We ran r²SCAN on tetragonal AgGaSe4Si (I-4, tetragonal) and found that its atomic volume is 25.0 A^3/atom.